DFT results

* β-Si3N4 (0001) face with 6.0 F/nm² plus 6.0 NH/nm², one impact of a neutral 25 eV Ar atom, normal incidence, aimed 0.1 Å from the highest Si atom, on a line passing 0.93 Å from an F 1.1 Å above the top and 0.10 Å from an Si 0.1 Å below the top, slab at 0 K: r2SCAN molecular dynamics (remark: not checked against measurements; one trajectory, not a mean) kinetic energy of the reflected Ar 2.81 eV, share of its energy that the reflected Ar keeps 11.2 %, exit angle of the reflected Ar (from the normal) 12 degrees, scattering angle of the reflected Ar (from its incident direction) 168 degrees